DFT results

When the (100) surface of MgHfN2 (I41/amd) is calculated with r2SCAN, the surface energy is 1.4 J/m².